First-principles data

When a surface Al atom (bonded to F and 3 N; 1.8 Å below the adsorbate-free surface's top heavy atom; Al-F 1.80 Å, Al-N 1.88 Å) beside reacted HCl (split into Cl (on Al) and H (on F)) on AlN(0001) slab with three F adatoms per four first-layer Al atoms (coverage = 1.00/nm2) is calculated with PBEsol ΔSCF on r2SCAN+rVV10 geometries (remark: its lab check passed, but had no case like this; the slab has an unscreened polarization field; the slab's own field lowers the top's lines by roughly 0.55 eV against the substrate's; other products may be lower), the Al 2p3/2 chemical shift referenced to the substrate's own Al 2p3/2 line is 0.49 eV.
We ran RPBE ΔSCF on r2SCAN+rVV10 geometries on a surface Al atom (bonded to 6 Ni and 2 Al, and to 2 F of the adsorbate; 0.3 Å above the adsorbate-free surface's top heavy atom) beside reacted F2 (split into 2 × F (on Al)) on pristine NiAl(110) (coverage = 1.08/nm2) (remark: its lab check passed, but had no case like this; other products may be lower) and found that its Al 2p3/2 chemical shift referenced to the substrate's own Al 2p3/2 line is 1.14 eV.
We ran PBEsol ΔSCF on r2SCAN+rVV10 geometries on a surface Al atom (bonded to 3 O, and to F of the adsorbate; 0.5 Å above the adsorbate-free surface's top heavy atom) beside reacted MoF6 (split into F4Mo (on Al and O) and 2 × F (on Al)) on clean (0001)-oriented α-Al2O3 surface (coverage = 0.73/nm2) (remark: its lab check passed, but had no case like this; other products may be lower) and found that its Al 2p3/2 chemical shift referenced to the substrate's own Al 2p3/2 line is -0.16 eV.
When an Al atom (bonded to 3 Cl, and to F of the surface) of intact adsorbed AlCl3 on (101) facet of SiO2 in the α-cristobalite phase capped with 4.9 F per nm² (coverage = 0.61/nm2) is calculated with HSE06 ΔSCF on r2SCAN+rVV10 geometries (remark: not checked against measurements), the Al 2p3/2 binding energy shift relative to Al bonded to 3 Cl in gas-phase AlCl3 is -1.10 eV.
When a surface Al atom (bonded to 6 Ru and 3 Al, and to Cl of the adsorbate; level with the adsorbate-free surface's top heavy atom; one of 2 alike) beside reacted SiMe2Cl2 (split into C2H6Si (on Ru) and 2 × Cl (on Al and Ru)) on pristine RuAl(110) (coverage = 1.00/nm2) is calculated with PBEsol ΔSCF on r2SCAN+rVV10 geometries (remark: its lab check passed, but had no case like this; other products may be lower), the Al 2p3/2 chemical shift referenced to the substrate's own Al 2p3/2 line is 0.60 eV.
When an Al atom (bonded to 3 F, and to Cu of the surface) of intact adsorbed AlF3 on bare Cu(111) (coverage 1.14 per nm²) is calculated with RPBE ΔSCF on r2SCAN+rVV10 geometries (remark: not checked against measurements), the E_B(Al 2p3/2) + Φ(adsorbate-free surface) − E_B(Al 2p3/2 of Al bonded to 3 F in gas-phase AlF3) is -5.28 eV.
We ran HSE06 ΔSCF on r2SCAN+rVV10 geometries on an Al atom (in C2H6Al; bonded to 2 C, and to 2 O of the surface) of the adsorbed product of the step O-H* + AlMe3 → O-AlMe2* + CH4 on amorphous InGaZnO4 with 6.9 OH per nm² (coverage 0.86 per nm²) (remark: not checked against measurements; one small patch, and a learned potential made the glass; the surface is metastable, as it has a lower form; the product may have lower forms) and found that its aluminum 2p3/2 core-electron binding energy shift (ΔCEBE) from Al bonded to 3 C in an isolated Al(CH₃)₃ molecule is -1.85 eV.
We ran PBEsol ΔSCF on r2SCAN+rVV10 geometries on an Al atom (bonded to 3 C) of gaseous trimethylaluminium (AlMe3) (free molecule) (remark: its lab check passed, but lacked some of these elements) and found that its Al 2p3/2 binding energy shift relative to Al bonded to 3 Cl in gas-phase AlCl3 is -3.09 eV.
When an Al atom (in C2H6Al; bonded to 2 C, and to Ge and Si of the surface) of reacted AlMe3 (split into C2H6Al (on Ge and Si) and CH3 (on Si)) on bare Si0.5Ge0.5(100) in the p(2×2) buckled-dimer reconstruction (coverage = 0.82/nm2) is calculated with r2SCAN ΔSCF on r2SCAN+rVV10 geometries (remark: not checked against measurements; one random arrangement of the alloy; other products may be lower), the aluminum 2p3/2 core-electron binding energy shift (ΔCEBE) from Al bonded to 3 C in an isolated Al(CH₃)₃ molecule is -0.30 eV, the initial-state part of the Al 2p3/2 shift (relative to Al bonded to 3 C in gaseous AlMe3) is 2.71 eV and the final-state (screening) part of the Al 2p3/2 shift (relative to Al bonded to 3 C in gaseous AlMe3) is -3.01 eV.
We ran HSE06 ΔSCF on r2SCAN+rVV10 geometries on an Al atom (in CH3AlCl; bonded to C and Cl, and to 2 F of the surface) of reacted AlMe2Cl (split into CH3AlClF (with F from the slab, on F) and CH3 (on Si)) on Si(100)-(2×1), with one F on each dimer atom (coverage 0.85 per nm²) (remark: not checked against measurements; other products may be lower) and found that its Al 2p3/2 core-level shift with respect to Al bound to 2 C and Cl in gaseous dimethylaluminum chloride is 0.42 eV.
When an Al atom (in CH3Al; bonded to C, and to 3 Ru of the surface) of reacted AlHMe2 (split into CH4Al (on Ru) and CH3 (on Ru)) on clean (0001) surface of ruthenium (coverage = 0.99/nm2) is calculated with RPBE ΔSCF on r2SCAN+rVV10 geometries (remark: not checked against measurements; other products may be lower), the core-level Al 2p3/2 binding-energy shift (relative to Al bonded to H and 2 C in gaseous AlHMe2, after adding the adsorbate-free surface's work function) is -2.61 eV.